Computed values

α-cristobalite SiO$_{2}$(101) surface with 4.9 NH$_{2}$/nm², band of the umbrella of CH3 bonded to Si (3 modes per cell) at the reacting site after the step N-H* + SiMe3(NMe2) → N-SiMe3* + HNMe2, cell covering 1.6 square nanometres by r2SCAN+rVV10 (remark: such values missed their lab check in r2SCAN+rVV10; one of several forms of this termination; the product may have lower forms) → harmonic freq. (intensity-weighted avg.) 1256 cm⁻¹, harmonic frequency ω of the deuterated analog (D for H) 1000 cm⁻¹
Si(100)-(2×1), with one H on each dimer atom, gain peak (mostly the rock of CH3 bonded to N; the lower in wavenumber of 2 such) in the infrared difference spectrum (after less before, reacting groups only, field normal to the surface, 20 cm-1 line width) of the step Si-H* + HfCp(NMe2)3 → Si-Hf(C5H5)(NMe2)2* + HNMe2, 1.2 nm² cell by r2SCAN+rVV10 (remark: the product may have lower forms) → harmonic frequency 1076 cm⁻¹
hydroxylated m-HfO$_{2}$($\bar{1}$11) (2.3 terminal OH and 2.3 μ-OH per nm²), band of the skeletal bend at W bonded to five F and two O (mixed with the skeletal bend at Hf bonded to F and six O; the 3rd highest in wavenumber of 3 such; one mode per cell) at the reacting site after the step O-H* + WF6 → O-WF5* + HF, cell covering 1.3 square nanometres by r2SCAN+rVV10 (remark: such values missed their lab check in r2SCAN+rVV10; the product may have lower forms; less sure, as it couples to atoms that were held) → harmonic frequency 318 cm⁻¹, harmonic frequency ω of the deuterated analog (D for H) 317 cm⁻¹
β-Si$_{3}$N$_{4}$(0001) (NH$_{2}$: 6.0 nm⁻², NH: 6.0 nm⁻²), loss peak (mostly the N-H stretch of weakly hydrogen-bonded NH bonded to two Si) in the infrared difference spectrum (after less before, reacting groups only, field normal to the surface, 20 cm-1 line width) of the step N-H* + MoCl5 → N-MoCl4* + HCl, cell covering 1.5 square nanometres by r2SCAN+rVV10 (remark: such values missed their lab check in r2SCAN+rVV10; the product may have lower forms) → harmonic frequency 3395 cm⁻¹
InGaZnO4 (P2/m), Si on Ga's site next to interstitial O, Ga and Zn ordered in rows, charge -1, C1 symmetry, local vibrational mode: the 3rd highest of 4 by RPBE at r2SCAN's lattice (remark: its lab check passed, but had no case like this) → harmonic vibrational frequency 782 cm⁻¹
monoclinic ZrO$_{2}$ (P2$_{1}$/c), complex formed by interstitial O and a H interstitial defect ($\mathrm{O_{i}}$–$\mathrm{H_{i}}$), charge -1, C1 symmetry, local vibrational mode: the highest of 3, mainly a stretch of O-H by HSE06 at r2SCAN's lattice → harmonic vibrational frequency 3736 cm⁻¹
gaseous SiF2Br⁻, singlet, anion of: bromodifluorosilyl radical by ωB97X-D3(BJ) → harmonic frequency ω_1 (of 6 modes, lowest first) 171 cm⁻¹, harmonic frequency ω_2 (of 6 modes, lowest first) 176 cm⁻¹, harmonic frequency ω_3 (of 6 modes, lowest first) 312 cm⁻¹, harmonic frequency ω_4 (of 6 modes, lowest first) 359 cm⁻¹, harmonic frequency ω_5 (of 6 modes, lowest first) 731 cm⁻¹, harmonic frequency ω_6 (of 6 modes, lowest first) 742 cm⁻¹
Ge, complex formed by a substitutional P atom and a substitutional N atom (PGe–NGe), at the measured lattice, charge 0, C3v symmetry, local vibrational mode: the 3rd highest of 3 by DFT-r2SCAN → harmonic vibrational frequency 300 cm⁻¹, harmonic frequency calculated in the 64-atom host supercell with one k-point 303 cm⁻¹
4H-SiC, complex formed by interstitial C and Si-site Ti ($\mathrm{C_{i}}$–$\mathrm{Ti_{Si}}$), 4H polytype, charge -2, Cs symmetry, local vibrational mode: the 2nd highest of 2, mainly a stretch of Si-C by RPBE at r2SCAN's lattice → harmonic vibrational frequency 1023 cm⁻¹
Ru(0001) (clean), band of the in-plane vibration of H bonded to three Ru (the lower in wavenumber of 2 such; one mode per cell) at the reacting site after the step H2O → OH* + H* (H2O dissociates at a bond to H), cell covering 1.0 square nanometres by r2SCAN+rVV10 (remark: such values missed their lab check in r2SCAN+rVV10; the product may have lower forms) → harmonic frequency 780 cm⁻¹, harmonic frequency ω of the deuterated analog (D for H) 552 cm⁻¹
gaseous RuOI2, name: diiodooxoruthenium by ωB97X-D3(BJ) (remark: a ground state's spin is unsure) → harmonic frequency ω_1 (of 6 modes, lowest first) 59 cm⁻¹, harmonic frequency ω_2 (of 6 modes, lowest first) 111 cm⁻¹, harmonic frequency ω_3 (of 6 modes, lowest first) 177 cm⁻¹, harmonic frequency ω_4 (of 6 modes, lowest first) 230 cm⁻¹, harmonic frequency ω_5 (of 6 modes, lowest first) 299 cm⁻¹, harmonic frequency ω_6 (of 6 modes, lowest first) 1090 cm⁻¹
Co(0001), with a full layer of H in fcc hollows, band of the in-plane vibration of H bonded to three Co (the 2nd highest in wavenumber of 4 such; 19 modes per cell), cell covering 0.8 square nanometres by rev-vdW-DF2 (remark: such values missed their lab check in r2SCAN+rVV10) → harmonic freq. (intensity-weighted avg.) 1032 cm⁻¹
rutile SnO$_{2}$ (P4$_{2}$/mnm), H interstitial defect ($\mathrm{H_{i}}$), charge +1, Cs symmetry, local vibrational mode: the 3rd highest of 3, a bend or wag of H across its bond to O by HSE06 at r2SCAN's lattice → harmonic vibrational frequency 881 cm⁻¹
clean Si0.5Ge0.5(001)-2×1, band of the antisymmetric Si-Cl stretch of Cl bonded to Si (one mode per cell) at the reacting site after the step SiH2Cl2(g) → SiHCl2* + H* (at the two atoms of one dimer (bare Si and bare Si)), cell covering 2.5 square nanometres by DFT-PBEsol (remark: the product may have lower forms) → harmonic frequency 552 cm⁻¹
a-Al$_{2}$O$_{3}$ (7.2 OH/nm²), band of the bend of OH bonded to three Al (the lower in wavenumber of 2 such; one mode per cell), cell covering 1.1 square nanometres by rev-vdW-DF2 (remark: such values missed their lab check in r2SCAN+rVV10; one small patch, and a learned potential made the glass) → harmonic frequency 1112 cm⁻¹